WCo₁₂ (Im-3)
functional: optB88-vdW
mean density of states in a window of roughly ±0.4 eV centred on E_F: 1.368 states/eV per atom
spin polarization P close to the Fermi level: -37.17 %
largest single-site spin moment (m_max): 1.299 μ_B

Sn2S2TeSe (Pmc21)
functional: r2SCAN+rVV10
mean density of states in a window of roughly ±0.4 eV centred on E_F: 0.118 states/eV per atom

Ta6CrMo5 (Immm), -1.5% biaxial strain in the (010) plane
functional: HSE12
mean density of states in a window of roughly ±0.4 eV centred on E_F: 0.606 states/eV per atom

Hf₃Ta₂SbN₆ (P3m1), at the lattice parameters of Hf₃Ta₂WN₆
functional: DFT (PBEsol)
mean density of states in a window of roughly ±0.4 eV centred on E_F: 0.258 states/eV per atom